{"compound": "Cs2RbGe3I9", "space_group": "P-3m1", "method": "PBE", "V/N [Å^3/atom]": 42.9}
{"compound": "tetragonal Ga2PAs", "space_group": "P-4m2", "method": "PBE", "remark": "doubtful", "mean high-frequency relative permittivity": 12.80, "directionally averaged long-wavelength refractive index": 3.578}
{"compound": "cubic Cs2RbYF6", "space_group": "Fm-3m", "method": "HSE06@PBE", "computed direct gap Eg,dir [eV]": 8.336}
{"compound": "TlInV2O6", "space_group": "R-3", "system": "R-3 order with 0% unlike pairs", "method": "PBEsol", "V/N [Å^3/atom]": 23.6}
{"compound": "trigonal InAlPSb", "space_group": "P3m1", "method": "LDA", "remark": "without LO-TO splitting", "highest phonon wavenumber at q = 0 (without LO–TO splitting) [cm⁻¹]": 345}
{"compound": "orthorhombic Sr3Co2O5", "space_group": "Immm", "method": "PBE+U", "magnetization M [μB/atom]": 0.00}
{"compound": "InS", "system": "sheet, on the lattice of InSe", "method": "HSE06", "EA [eV]": 4.79}
{"compound": "Mn3Ni2Si", "space_group": "Fd-3m", "system": "+0.5% biaxial strain in the (001) plane", "method": "r2SCAN+rVV10", "magnetization M [μB/atom]": 1.94}
{"compound": "monoclinic BaSnS2", "space_group": "P2_1/c", "method": "HSE06@PBE", "computed direct gap Eg,dir [eV]": 2.471, "observed": "band gap 2.4 eV (monoclinic)"}
{"compound": "MoSTe", "space_group": "R3m", "system": "+2.4% biaxial strain in the (0001) plane", "method": "HSEsol", "computed E_gap [eV]": 0.68}
{"compound": "tetragonal MnCuGa2", "space_group": "P4/mmm", "method": "PBEsol", "magnetization M [μB/atom]": 0.59}
{"compound": "PdNi", "space_group": "R-3m", "method": "MEAM (force field)", "relative energy vs. the C2/m polymorph [meV atom⁻¹]": 37.61}
{"compound": "rhombohedral RbLaF4", "space_group": "R-3m", "system": "-0.8% biaxial strain in the (0001) plane", "method": "LDA", "E_strained − E_unstrained [meV atom⁻¹]": 1.141, "average in-plane stress (tensile positive) [GPa]": -1.026}
{"compound": "trigonal GeInSb3S7", "space_group": "P3m1", "method": "B3LYP", "computed direct gap Eg,dir [eV]": 1.470}
{"compound": "trigonal Ti2SiGe3", "space_group": "P3m1", "method": "PET-MAD-S 1.6 (machine-learned potential)", "remark": "doubtful: it relaxed to a cell whose proportions differ from the given one's by over 8%", "V/N [Å^3/atom]": 23.2}
{"compound": "orthorhombic ZrMoNi11", "space_group": "Imm2", "method": "PBE", "V/N [Å^3/atom]": 12.0}
{"compound": "monoclinic TaVO5", "space_group": "Pm", "system": "at 3 GPa", "method": "r2SCAN+rVV10", "directional harmonic mean hole mass ⟨1/mh*⟩⁻¹ [m₀]": 1.870}
{"compound": "LuNbSe4", "system": "two-dimensional crystal, +1.5% uniaxial strain in its plane, at right angles to a shortest lattice vector, other dimensions held", "method": "PBE", "DOS within ~0.2 eV of EF [states/eV per atom]": 0.153, "E_strained − E_unstrained [meV atom⁻¹]": 1.494, "2D uniaxial stress σ (positive in tension) [N/m]": 0.801}
{"compound": "alpha-LiAlO2", "space_group": "R-3m", "system": "-0.75% biaxial strain in the (0001) plane", "method": "PBEsol", "directional harmonic mean hole mass ⟨1/mh*⟩⁻¹ [m₀]": 1.696, "E_strained − E_unstrained [meV atom⁻¹]": 1.630, "average in-plane stress (tensile positive) [GPa]": -3.834}
{"compound": "Sc2SeTe2", "system": "two-dimensional crystal", "method": "PBEsol", "lowest zone-centre optic mode frequency (negative when imaginary) [cm⁻¹]": 51.43}
{"compound": "rhombohedral TaWCN", "space_group": "R3m", "method": "PBEsol", "DOS within ~0.2 eV of EF [states/eV per atom]": 0.317, "average vF [10⁵ m/s]": 6.754}
{"compound": "Mg2SnSiSb4", "space_group": "I-4", "method": "SevenNet-0 (machine-learned potential)", "isotropic shear modulus μ (Hill approximation) [GPa]": 9.99, "VRH Young's modulus [GPa]": 27.69, "c11 [GPa]": 50.88, "c12 [GPa]": 39.90, "c13 [GPa]": 33.68, "c33 [GPa]": 48.99}
{"compound": "rhombohedral CoCdO2", "space_group": "R-3m", "system": "on the lattice of CoNiO2", "method": "RPBE", "DOS within ~0.2 eV of EF [states/eV per atom]": 0.881, "average vF [10⁵ m/s]": 0.935, "spin polarisation near the Fermi level [%]": -96.06, "maximum local spin moment [μ_B]": 2.553}
{"compound": "trigonal SnAsBr", "space_group": "P3m1", "method": "LDA", "remark": "doubtful: the gap is so narrow that the bands may be inverted", "conduction-band effective mass [m₀]": 0.35}